Task: estimate the HSE06 result for Cl on O's site in amorphous In-Ga-Zn oxide (In:Ga:Zn = 3:2:1) (mean over sites) (remark: a learned potential made the glass; not checked against measurements; a lower hop is often missed; one hop doesn't show how mobile it is; the sites that gave a value needn't be typical).
Answer: minimum Ea for a single Cl hop (q = +1) 1.79 eV

Q: What does DD-PBE0 give for an interstitial O₂ molecule in 4:1:1 amorphous In-Ga-Zn oxide (ratio In:Ga:Zn) (mean over sites beside voids) (remark: a learned potential made the glass; not checked against measurements; it may sooner change its charge at most sites; a lower hop is often missed; one hop doesn't show how mobile it is; the sites that gave a value needn't be typical)?
A: The smallest site-to-site hopping barrier of O₂ (one hop, charge 0) is 1.72 eV.

Q: What does HSE06 (relaxed in HSE06) give for V_O in amorphous In-Sn-Zn-O (In:Sn:Zn = 4:1:1 at. ratio) (mean over sites) (remark: a learned potential made the glass; not checked against measurements)?
A: The Em,min for one vacancy hop, q = +2 is 0.63 eV.

Task: estimate the HSE06 result for missing oxygen atom in amorphous In-Ta oxide with an In-to-Ta atomic ratio of 5:1 (mean over 4 sites with 3 In around the O site) (remark: a learned potential made the glass; not checked against measurements).
Answer: Em,min for one vacancy hop, q = +2 0.57 eV

Task: estimate the r²SCAN result for amorphous Ga-Zn-O (Ga:Zn = 5:1) containing one interstitial N₂ molecule (mean over sites beside voids) (remark: a learned potential made the glass; not checked against measurements; a lower hop is often missed; one hop doesn't show how mobile it is).
Answer: smallest site-to-site hopping barrier of N₂ (one hop, charge 0) 1.78 eV

Q: What does HSE06 give for V_O in a-In₂O₃ (mean over 12 sites with 4 In around the O site) (remark: a learned potential made the glass; not checked against measurements)?
A: The Em,min for one vacancy hop, q = +2 is 0.56 eV.

Task: estimate the HSE06 result for substitutional Cl at the O site in a-InGaZnO with In:Ga:Zn = 1:3:2 (mean over sites) (remark: a learned potential made the glass; not checked against measurements; a lower hop is often missed; one hop doesn't show how mobile it is).
Answer: minimum Ea for a single Cl hop (q = +1) 1.41 eV